With transition-state theory on HSE06-D3(BJ)//r2SCAN+rVV10, we obtain for the reaction O-H* + Si2Cl6 → O-Si(SiCl3)Cl2* + HCl on methylated amorphous SiO2 (a model of SiOCH), with 2.8 Si-CH3 and 1.4 OH per nm² (1.45 nm² cell, gas at 10 Pa) (remark: r2SCAN+rVV10 missed its lab check on sticking probabilities; one patch of a glass that a learned potential made; the slab may have a lower form) an Arrhenius activation energy for reaction from the adsorbed state (250 °C) of 0.84 eV, a log10 of the surface reaction rate constant relative to the adsorbed state, k in s⁻¹, T = 250 °C of 2.9, a log10(k_rev/s⁻¹) at 250 °C of 0.6 and a lg of the reactive collision probability at the surface at 250 °C of -8.1.